First-principles data

formula; space group; case; theory; remark; result
CaSn₂S₂; #164; (112̄2) surface; r²SCAN+rVV10; -; surface energy per unit area 0.51 J/m²
NdPt₂B₂C; #139; -; isotropic Eliashberg theory in r²SCAN; -; superconducting critical temperature Tc from the isotropic Eliashberg equations 13.5 K
BeP2; Pna21; carriers: electrons; a model fitted to full electron-phonon transport (PBEsol, on bands fitted to HSE06's); -; maximum n-type power factor 54 μW/(cm K²)
BaMg₂Ag₄; #139; -; DFT-r2SCAN; -; "width of the photon-energy interval showing hyperbolic behaviour 0.00 eV; chroma C* 8; lightness L* 86; a* value 6; CIE 1976 colour parameter b* 5; smallest principal plasma frequency ħω_p 3.98 eV"
SrB₂O₄ (strontium metaborate); #167; -; r²SCAN+rVV10; without LO-TO splitting; maximum zone-center phonon frequency (no LO-TO splitting) 1547 1/cm
YMg₄Nb₃; #123; -; DFT-r2SCAN; -; formation energy 0.04 eV atom⁻¹
SnSi₂O₆; #15; -; DFT-HSE06; -; calculated lowest direct bandgap 5.33 eV
Ca₄LaIr; #87; -; DFT-r2SCAN; -; "rigidity modulus 14 GPa; modulus of elasticity 36 GPa"
ordered Na₀.₅Li₀.₅BaBS₃; #14; temperature: 300, mass of: Na, mass: 108.0; Boltzmann equation in r²SCAN, with Na's mass set to 108; -; "off-diagonal share of the phonon thermal conductivity at room temperature from r2SCAN Boltzmann transport with one atomic species assigned a different mass 33.85 %; four-phonon scattering fraction for heat-carrying modes at room temperature from the Boltzmann transport equation with r2SCAN and an altered atomic mass for one element 20.8 %; mean free path above which phonons carry half of the heat at room temperature (Boltzmann transport equation, r²SCAN, altered mass for one element) 24.7 nm; lattice thermal conductivity along the a axis at room temperature from the Boltzmann transport equation in r2SCAN with the atomic mass of one element changed 0.49 W/mK; b-axis lattice thermal conductivity at room temperature (BTE, r2SCAN) with the atomic mass of one element changed 0.66 W/mK; κL along c at room temperature (r2SCAN BTE, mass of one atomic species changed) 0.57 W/mK"
Ta₂Nb₄PtAl; #47; (0 2 1) surface; DFT-r2SCAN; -; E_vac − EF 4.22 eV
CaSiN₂ (calcium silicon nitride); #19; (1 0 0) surface; DFT-r2SCAN; -; surface energy per unit area 1.91 J/m²
HfZrC; C2/m; -; DFT-r2SCAN; -; volume per atom 16.8 Å³/atom
NbMo; #221; (2 2 1) surface; DFT-r2SCAN; -; E_vac − EF 3.99 eV
KLaP₂Se₆; #14; -; DD-r²SCANH with spin-orbit coupling; -; DD-r²SCANH direct–fundamental gap difference Eg,dir − Eg 0.01 eV
K₂NaAlH₂F₄; #139; -; r²SCAN+rVV10; -; volume per atom 12.9 Å³/atom
CdTi2O5; Cmcm; (111) surface; DFT-r2SCAN; -; surface energy per unit area 0.91 J/m²
CsSrI₃ (cesium strontium iodide); #63; -; DFT-r2SCAN; -; formation energy -1.92 eV atom⁻¹
sodalite-type Mg₄P₆N₁₂S; -; (2 1 1) surface; DFT-r2SCAN; may be polar; surface energy per unit area 2.19 J/m²
LiVS₂ (lithium vanadium disulfide); #12; -; r²SCAN+rVV10; -; compression modulus 70 GPa
Y3ONS2; C2/m; -; HSE06, with r²SCAN's spin-orbit correction; -; calculated bandgap of the photodiode absorber 3.26 eV
OsIr₂ZnGa₂Ge₂; #118; -; DFT-HSE06; -; calculated lowest direct bandgap 0.39 eV
BeSiAs₂; #26; carriers: holes; full matrix elements in PBEsol, on HSE06's bands; -; μp (full-matrix-element calculation) 1200 cm²/Vs
Co₂GaRh₃S₈; #166; -; r²SCAN+rVV10; -; "crystallographic density Dx 5.25 g/cc; energy above the convex hull of competing phases 7 meV atom⁻¹; cohesive energy per atom 4.57 eV atom⁻¹"
La₂O; #123; (1 1 0) surface; DFT-r2SCAN; -; surface energy per unit area 0.69 J/m²
TlSbO₃; #182; -; AMSET (on r²SCAN's bands); -; "electron mobility (μe) in the PD 4.4 cm²/Vs; photodiode hole mobility μh 12.0 cm²/Vs"
Tl₂Ni₂O₇; #227; (2 1 1) surface, spin-unpolarized; r²SCAN+U; -; surface energy per unit area 1.27 J/m²
TiAl3-type TaPt₃; -; (1 1 4) surface; DFT-r2SCAN; -; E_vac − EF 4.86 eV
Co₃Ga₃O₈; #166; temperature: 300; DFT-HSE06; without scattering by spins; "highest principal lattice thermal conductivity at room temperature from the Peierls–Boltzmann equation with the HSE06 hybrid functional 30.23 W/mK; Tr(κL)/3 of the isotope-pure crystal at room temperature from the phonon Boltzmann equation with HSE06 29.31 W/mK; a-axis lattice thermal conductivity at room temperature (BTE, HSE06) 28.58 W/mK; HSE06 phonon thermal conductivity in the b direction at room temperature from Boltzmann transport theory 28.58 W/mK; lattice part of the thermal conductivity parallel to c at room temperature (Boltzmann transport theory, HSE06 hybrid DFT) 30.23 W/mK"
Al₄SiS₈; #119; -; DFT-r2SCAN; -; compression modulus 42 GPa
BeI₂ (beryllium diiodide); #72; (0 1 0) surface; r²SCAN+rVV10; -; ionization potential 6.46 eV
PbLaBi3Nb2O11Te; C2/m; -; DFT-r2SCAN; -; volume per atom 16.0 Å³/atom
CaNi₂O₄; #13; -; DFT-r2SCAN; -; volume per atom 11.2 Å³/atom